DFT results

1. FeNiSnO4 (space group Imma), Bi substituting for Fe, site fraction 1/4: optPBE-vdW (remark: doubtful: the average over energy may be far from the value at the Fermi level itself, and can even change the other way) DOS within ~0.4 eV of E_F 0.470 states/eV per atom
2. Fe2Co5Ni4Pd (space group C2/m): EAM (force field) arithmetic mean of the Voigt and Reuss shear moduli 58.09 GPa, aggregate Young's modulus Y (VRH) 155.7 GPa, highest Γ-point phonon frequency of the simulation cell 301.8 cm-1, ΔE_mix vs. C2/m Fe2Co5Ni5 and C2/m Fe2Co5Pd5 7.839 meV atom⁻¹, ν_VRH 0.340, polycrystalline longitudinal elastic wave velocity v_l 5.164 km s⁻¹
3. Zr2TiVN4 (space group R3m), Ni substituting for vanadium, site fraction 1/4: GGA-PBEsol (remark: doubtful: the cells may differ in a second way, such as a distortion that only some of them made, so their differences needn't come from the stated change) DOS within ~0.4 eV of E_F 0.435 states/eV per atom
4. CaLa2CSn (space group P2/m), In substituting for Sn, site fraction 1/6: MS-PBEl DOS within ~0.4 eV of E_F 0.480 states/eV per atom
5. MgHfNi4 (space group F-43m), neutral Ni monovacancy, supercell size: 24 atoms: HSEsol DOS within ~0.4 eV of E_F 0.453 states/eV per atom
6. Sr2Pd2Bi3 (space group C2/m): r²SCAN formation energy from the elements -0.63 eV atom⁻¹
7. WHfSiGe3 (space group C2): GGA-PBEsol reflectivity at 589 nm 51.51 %, refractive index at a wavelength of 589 nm 4.392, imaginary refractive index (589 nm) 2.674, refractive index at a wavelength of 193 nm 1.681, imaginary refractive index (193 nm) 3.245
8. TiPdTe4 (space group P-3m1), neutral Te-on-Pd antisite defect, supercell size: 24 atoms: r2SCAN+rVV10 mean outward relaxation of the nearest neighbours around the defect 0.255 Å, maximum host-atom displacement 0.258 Å
9. In2Se5 (space group P1), Bi substituting for Se (site 4 of 5), site fraction 1/20: HSE06+D3(BJ) (remark: doubtful: it includes the strain energy of another functional's geometry) ΔE_sub 1.04 eV
10. Ti3Fe8Al (space group P3m1): optPBE-vdW (remark: doubtful) DOS within ~0.4 eV of E_F 1.018 states/eV per atom, spin polarization P close to the Fermi level -2.94 %, maximum local spin moment 1.745 Bohr magnetons
11. Zr2Pt2Ga(010) surface (space group C2/c), slab thickness = 11.2 Å: HSE12 (remark: doubtful: it includes the strain energy of another functional's geometry) surface energy γ 1.88 J m⁻²
12. Sc3CoRh2Pt6 (space group C2/m): r²SCAN (remark: doubtful) highest Γ-point phonon frequency of the simulation cell 260.4 cm-1, ΔE_mix vs. P4/mmm ScRhPt2 and P4/mmm ScCoPt2 -5.337 meV atom⁻¹
13. Nb10SeO3 (space group Amm2): r2SCAN+D3(BJ) formation energy from the elements -0.92 eV atom⁻¹
14. Pb3Sn2SeTe4(100) surface (space group I4/mmm), slab thickness = 4.5 Å: r²SCAN ionization potential (IP) 4.86 eV
15. TiNb2Mo3 (space group P4/mmm): optB88-vdW DOS within ~0.4 eV of E_F 1.044 states/eV per atom
16. Ni3Si4(010) surface (space group C2/m), slab thickness = 3.6 Å: LDA work function φ 5.03 eV